First-principles data

When Ti6RuSb2 in P-62m is calculated with DFT-r2SCAN, the magnetic moment per atom is 0.00 μ_B/atom.
We ran DFT-r2SCAN on Al2IrCr in Fm-3m and found that its density of states at the Fermi level is 0.33 per eV per atom.
When TcTl2I4Br2 in C2/m is calculated with r2SCAN+rVV10, the magnetic moment per atom is 0.00 μ_B/atom.
When Sr12Ga6Al in Im-3 is calculated with DFT-r2SCAN, the density of states at the Fermi level is 0.96 per eV per atom.